At the HSE level, InAlS2 in I-42d shows a heat of formation of -0.83 eV per atom.
According to r²SCAN, orthorhombic scandium nickel carbide (ScNiC2) in Amm2 has a total magnetic moment per atom of 0.00 μ_B/atom.